First-principles data

Within DD-RSH-CAM, Pb on Hf's site in HfSiO4 in I41/amd (remark: this charge state isn't settled) is found to have a d_min(Pb–O), q = +2 of 2.07 Å, a displacement of Pb from the lattice site in charge state +2 of 0.27 Å, a d_min(Pb–O), q = +1 of 2.08 Å, a displacement of Pb from the lattice site in charge state +1 of 0.14 Å, a d_min(Pb–O), q = 0 of 2.16 Å and a displacement of Pb from the lattice site in charge state 0 of 0.00 Å.